Simulation summary

Q: What does LDA give for a two-dimensional (2D) nanosheet of 2H-NbTe2 in P63/mmc (1 ML)?
A: The density of states within about 0.2 eV of the Fermi level is 1.211 states/eV per atom.

Task: estimate the HISS result for a (10-10) film of LaScPd2Ga2 (about 12 Å thick, with Al for the outermost Ga).
Answer: density of states within about 0.2 eV of the Fermi level 0.497 states/eV per atom

Task: estimate the HSE result for the (110) face of intermetallic RuPtNi2Al4 in P4mm (4.2-Å-thick slab) (remark: doubtful: it includes the strain energy of another functional's geometry).
Answer: surface energy 1.88 J/m²

Task: estimate the GGA-PBEsol result for the (100) face of intermetallic Ir7Rh3 in C2/m (13.5-Å-thick slab).
Answer: density of states within about 0.2 eV of the Fermi level 1.203 states/eV per atom

Task: estimate the LDA result for intermetallic Mg15Co in P-6m2.
Answer: density of states within about 0.4 eV of the Fermi level 0.554 states/eV per atom, spin polarisation near the Fermi level -22.96 % and largest spin moment on one atom 0.783 μB

Task: estimate the r2SCAN+D3(BJ) result for a neutral Se-on-Te antisite defect (site 2 of 4) in ordered HfS0.25Se0.75Te in Pm (24-atom supercell).
Answer: mean outward shift of the defect site's first shell of neighbours -0.045 Å and largest shift of a host atom 0.060 Å

Q: What does GGA-PBEsol give for ordered Hf2.5Ti0.5Rh2 in P4/mmm?
A: The lowest optical phonon at the zone centre (negative if imaginary) is 41.43 cm⁻¹.

Task: estimate the HISS result for Rb2CuF5 (rubidium copper fluoride) in P4/mmm.
Answer: calculated gap between filled and empty levels 4.544 eV and largest spin moment on one atom 1.327 μB